Computed values

| crystal | space group | method | remark | result |
|---|---|---|---|---|
| TlLiNiF4 | I4mm | PET-OMat-S (machine-learned potential) | - | elastic constant C11 89.12 GPa; elastic constant C12 25.05 GPa; elastic constant C13 13.41 GPa; elastic constant C33 43.01 GPa; elastic constant C44 -4.96 GPa |
| Al8Zr | I4/mmm | PET-OMat-S (machine-learned potential) | - | elastic constant C11 142.1 GPa; elastic constant C12 65.98 GPa; elastic constant C13 51.92 GPa; elastic constant C33 156.9 GPa; elastic constant C44 32.93 GPa |
| InCuNi2 | F-43m | MACE-MPA-0 (machine-learned potential) | - | elastic constant C11 132.5 GPa; elastic constant C12 139.3 GPa; elastic constant C44 77.99 GPa |
| PtTaRu2 | Fm-3m | PBE | doubtful: the cell is unstable against strain in DFT | elastic constant C11 169.8 GPa; elastic constant C12 304.1 GPa; elastic constant C44 149.8 GPa |
| Sn3TlN | Pm-3m | PBE | doubtful: the cell is unstable against strain in DFT | elastic constant C11 38.39 GPa; elastic constant C12 59.87 GPa; elastic constant C44 1.86 GPa |
| Sb2TlP3 | P-6m2 | MACE-MPA-0 (machine-learned potential) | - | elastic constant C11 38.95 GPa; elastic constant C12 53.68 GPa; elastic constant C13 12.62 GPa; elastic constant C33 79.05 GPa; elastic constant C44 2.41 GPa |
| Cu2BaPAs | P4mm | PET-OMAD-S (machine-learned potential) | - | elastic constant C11 90.30 GPa; elastic constant C12 7.94 GPa; elastic constant C13 44.60 GPa; elastic constant C33 76.40 GPa; elastic constant C44 -24.48 GPa |
| delta-TiH2 | - | PBE | doubtful: the cell is unstable against strain in DFT | elastic constant C11 122.5 GPa; elastic constant C12 153.7 GPa; elastic constant C44 -15.62 GPa |